| formula | symmetry | functional | mean plasma frequency [eV] |
|---|---|---|---|
| NaCu3Co4O12 | #204 | r²SCAN, from the Fermi surface | 1.60 |
| ScMnSb | P-62m | r²SCAN, from the Fermi surface | 1.67 |
| HfPtSi | #62 | r²SCAN, from the Fermi surface | 1.06 |
| TlPd2Te3 | #164 | r²SCAN, from the Fermi surface | 0.96 |
| B20 CoSi | P213 | r²SCAN, from the Fermi surface | 0.88 |